Computed values

gas-phase dissociation Si(vinyl)F⁻ → SiF + C2H3⁻
functional: ωB97M-V//ωB97X-D3(BJ)
remark: not checked against measurements
dissociation energy at 0 K: 3.65 eV

In2O3 in the amorphous phase, O atom (bonded to 4 In at 2.10 to 2.26 Å), defect-free, quenched sample 2
functional: HSE06 on r2SCAN geometries
remark: such values missed their lab check; a learned potential made the glass
nuclear quadrupole coupling constant C_Q of ¹⁷O: -2.33 MHz

Cu in Fm-3m, Mg_Cu + C_i defect complex, 108-site supercell, 4.04 Å apart, sharing 1 host neighbour, C beside 6 Cu
functional: PBEsol on rescaled r2SCAN geometries
remark: not checked against measurements
binding energy (positive for attraction): 0.007 eV

SiMe3(NMe2) adsorbed on hydroxylated monoclinic HfO2(-111), with 2.3 terminal OH, 2.3 bridging OH and 2.3 H2O per nm², coverage 0.76 per nm², intact
functional: RPA+rSE@PBEsol//r2SCAN+rVV10
remark: not checked against measurements
binding energy to the surface (negative if bound): -0.77 eV

polar o-ZrO2 co-doped on the cation sublattice with Mg (3.12%) and Ta (6.25%), stress-free, one quasi-random Zr29Ta2MgO64 cell
functional: r2SCAN
remark: not checked against measurements
lattice parameter a: 5.277 Å
b-axis lattice parameter: 5.055 Å
c-axis length: 5.086 Å

NO on the unhydroxylated, clean rutile TiO2(110) slab, coverage 0.87 per nm², intact
functional: r2SCAN+rVV10
net charge of the adsorbed species by Bader partitioning: 0.05 e
adsorbate-induced shift of the vacuum level: -0.31 eV
adsorbate magnetic moment, Hirshfeld spin analysis, magnitude: 0.89 Bohr magnetons

aqueous GeCl2(OH)-OGeH3 + H2O2 reaction (Ge–O cleaved, etchant O–O bond preserved, GeO2 cluster model), 3 further explicit waters, etchant at 1 mol/L, associative path
functional: B3LYP-D4/C-PCM
remark: this method missed its lab check
free energy rise between the two structures that determine the ωB97M-V barrier (25 °C): 55.1 kJ/mol

freestanding corundum-type Al2O3 (α phase, R-3c) nanosheet with (11-20) faces and a thickness of 3 cation layers, indexed on a 4.8 × 4.8 × 13.0 Å cell, bare
functional: r2SCAN+rVV10
remark: the same calculation in HSE06 missed its lab check; it may have no barrier to the lower form; only metastable; the k-mesh can miss a band edge
mean bulk-based ionization potential (IP) of the top and bottom surfaces: 8.93 eV

otherwise H-covered 4H-SiC(11-20), reaction SiH4(g) → SiH3* + H* (dissociative adsorption; SiH3 goes to the C atom and H to the Si atom) at two bonded surface atoms (bare Si and bare C), 1.07 nm² cell
functional: rev-vdW-DF2//r2SCAN+rVV10
remark: r2SCAN+rVV10 missed its lab check on barriers
Ea from the adsorbed state: 0.18 eV
energy of the transition state above the separated reactants: -0.17 eV
reverse barrier: 2.37 eV
overall energy barrier (largest rise from any state to a later one): 0.18 eV

low-density amorphous InGaZnO4 (4.75 g/cm³), 96 O atoms, defect-free, quenched sample 3
functional: HSE06 on r2SCAN geometries
remark: such values missed their lab check; a learned potential made the glass
overall mean magnitude of the ¹⁷O NMR quadrupolar coupling C_Q: 4.53 MHz
average magnitude of C_Q(¹⁷O) for the 70 O atoms bonded to 3 metals: 5.13 MHz
average magnitude of C_Q(¹⁷O) for the 26 O atoms bonded to 4 metals: 2.93 MHz

germanium (100) surface, initially bare with p(2×2) buckled dimers, with 6.3 × 10¹⁴ Cl atoms/cm² adsorbed, reaction HCl(g) → Cl(surface) + 1/2 H2(g), 1.28 nm² cell
functional: HSE06//r2SCAN+rVV10
remark: r2SCAN+rVV10 missed its lab check on metals
cumulative average reaction energy up to this coverage, starting from zero: -1.07 eV

beta-Ga2O3, Sn incorporated on the Ga sublattice, octahedral Ga site, charge +1, no free-carrier scattering, 1e20 defects/cm³, axes b < c < a
functional: r2SCAN + T-matrix and Boltzmann transport
remark: this method missed its lab check on dopants that give free carriers; the defect's scattering is probably a little low
κL along a at 300 K: 13.5 W/mK
lattice contribution to the thermal conductivity along [010] at 300 K: 21.7 W/mK
phonon thermal conductivity normal to the (001) plane at 300 K: 17.5 W/mK

an N dangling bond (backed by two Ga and one Al) near the interface of SiO2 on the polar faces of Al0.25Ga0.75N, 0.8 Å into the Al0.25Ga0.75N from interface 2, the N face, (000-1), of Al0.25Ga0.75N against SiO2, total charge 0, reaction: N• + H2 → N-H + H
functional: r2SCAN + harmonic transition-state theory
remark: one path at one site in one model; only H's modes are counted; no tunnelling; not checked against measurements
H/D KIE for the reverse step at 125 °C: 1.2
H/D KIE for the reverse step at 400 °C: 1.2

wurtzite ZnO in P63mc, La on Zn's site, with the pure elements as reservoirs
functional: HSE06
remark: a hybrid suits this metal reservoir poorly; not checked against measurements
ΔHf (EF = E_VBM + Eg/2): -4.08 eV
stable charge state q at midgap EF: 1 e
charge-state +1 formation energy (EF at the VB maximum): -5.36 eV

substitutional Ta at a lattice site 4.6 Å below the stepped Ir(211) surface
functional: rev-vdW-DF2
remark: this method missed its lab check on pure metals
substitution energy E_sub (Ta on the Ir site, elemental solid reference states): -2.00 eV

cleavage of the Si-N bond in Si(OH)3-NH2 (a Si3N4 model cluster) by aqueous F⁻, no further explicit waters, etchant at 1 mol/L, associative path
functional: ωB97M-V/C-PCM//B3LYP-D4
remark: this method missed its lab check; in ωB97M-V/SMD it lies below a neighboring minimum, so is no barrier from that side; with so few waters the separated reactants lie too high, so the etchant seems too reactive
G(TS2) − G(separated reactants) for the Si–N bond-breaking step at 25 °C: -4.8 kJ/mol